DFT results

When migration of the Au interstitial in ditantalum nitride (P-31m) is calculated with r2SCAN, the Bader charge of Au (in the lowest state) is -1.56 e, the magnetic moment of Au (in the lowest state) is 0.0 μB, the relaxation volume (in the lowest state) is 23.3 Å³, the shortest Au-Ta distance (in the lowest state) is 2.36 Å and the shortest Au-N distance (in the lowest state) is 2.93 Å. We ran rev-vdW-DF2 on one Au atom on free-standing monolayer 1H-TaS2 with two S vacancies, one in each face and as close as they can be (where it lands) and found that its Bader charge of Au is -0.56 e, its Hirshfeld moment of Au is 0.00 μB, its net spin moment is 0 μB and its shortest Au-Ta distance is 2.70 Å. We ran r2SCAN on Au_Ta at the (112) CTB in tantalum (Im-3m) (after shear displacement parallel to the boundary plane, starting from the ideal structure) and found that its Bader charge of Au (on the site nearest the fault plane) is -1.60 e, its distance from Au to its nearest atom (on the site nearest the fault plane) is 2.86 Å, its Bader charge of Au (far from the fault) is -1.64 e, its distance from Au to its nearest atom (far from the fault) is 2.9 Å and its relaxation volume (far from the fault) is -2.0 Å³. We ran r2SCAN on Au substituting for Cu at the unstable stacking fault for 1/6[11-2] slip on (111) in copper (Fm-3m) and found that its Bader charge of Au (on the site nearest the fault plane) is -0.58 e, its distance from Au to its nearest atom (on the site nearest the fault plane) is 2.55 Å, its Bader charge of Au (far from the fault) is -0.58 e, its distance from Au to its nearest atom (far from the fault) is 2.588 Å and its relaxation volume (far from the fault) is 7.0 Å³. When isolated Au atom on defective free-standing ML 1H-WSe2 (one V_Se, upper Se sublayer) (relaxed adsorption configuration, approached from below) is calculated with r2SCAN+rVV10, the Bader charge of Au is -0.10 e, the Hirshfeld moment of Au is 0.56 μB, the net spin moment is 1 μB and the shortest Au-Se distance is 2.84 Å. We ran r2SCAN on Au on Mo's site at the top of the slip by 1/2[1-11] on (110) in Mo (Im-3m) and found that its Bader charge of Au (on the site nearest the fault plane) is -1.13 e, its distance from Au to its nearest atom (on the site nearest the fault plane) is 2.766 Å, its Bader charge of Au (far from the fault) is -1.15 e, its distance from Au to its nearest atom (far from the fault) is 2.797 Å and its relaxation volume (far from the fault) is 1.5 Å³. When Au diffusion by exchange with a vacancy in tungsten disilicide (I4/mmm) (Si-site substitutional–vacancy pair, vacancy also on the Si site) is calculated with r2SCAN, the Bader charge of Au (at the transition state) is -1.07 e, the magnetic moment of Au (at the transition state) is 0.0 μB, the relaxation volume (at the transition state) is 7.7 Å³, the shortest Au-Si distance (at the transition state) is 2.48 Å and the shortest Au-W distance (at the transition state) is 2.69 Å. When an excess Au atom in non-crystalline WN (initially placed in the largest voids and relaxed, averaged over sites) is calculated with r2SCAN (remark: a learned potential made the glass), the Bader charge of Au (at rest) is -0.42 e, the Bader volume of Au (at rest) is 19.9 Å³, the magnetic moment of Au (at rest) is 0.0 μB and the distance from Au to its nearest atom (at rest) is 2.29 Å.